PoSe4Te (P2/m) was studied in DFT-LDA (remark: doubtful: the gap is so narrow that the bands may be crossed or inverted), where its calculated band gap equals 0.10 eV. Ag3AuLa2Si4 (C222) (under 4.5 GPa pressure) was studied in HSE12, where its calculated band gap equals 0.00 eV. Within BEEF-vdW, GeNi (P63/mmc) is found to have a calculated band gap of 0.00 eV. AgNCO (P21/m) was studied in r2SCANh, where its calculated band gap equals 4.16 eV. Within rVV10, PtS4Se2Sn2 (C2/m) (+1% (100) biaxial strain, out-of-plane dimension fixed) (remark: doubtful: the gap is so narrow that the bands may be crossed or inverted) is found to have a calculated band gap of 0.14 eV. Au3VSe4 (P-43m) (+0.75% biaxial strain in the (110) plane) was studied in WC, where its calculated band gap equals 0.47 eV. Within r2SCAN-L, N2Sr (C2/c) is found to have a calculated band gap of 0.00 eV. Within N12, Cl5Cs2GeI (I4mm) is found to have a calculated band gap of 1.43 eV. Within HISS+SOC, AsBiPSbTi4 (P2/m) (+3% (001) biaxial strain, out-of-plane dimension fixed) is found to have a calculated band gap of 0.00 eV. Within HISS, BaIr2Pd (R3m) is found to have a calculated band gap of 0.00 eV. Within r2SCAN+rVV10, GaIr2Mg (P4/mmm) is found to have a calculated band gap of 0.00 eV. Within r2SCAN+D3(BJ)-ATM, Ag2GeMgS4 (I-4) is found to have a calculated band gap of 1.77 eV. Within r2SCAN-L, CdHgZn4S6 (P3m1) is found to have a calculated band gap of 0.93 eV. Within AM05, PbSe3Sr2 (P-3m1) is found to have a calculated band gap of 1.65 eV. Within GGA-PBEsol, Rh3Zn (P4/mmm) (using the Cu3Zn cell parameters) is found to have a calculated band gap of 0.00 eV. LaAuSi (P63/mmc) was studied in HSE, where its calculated band gap equals 0.00 eV.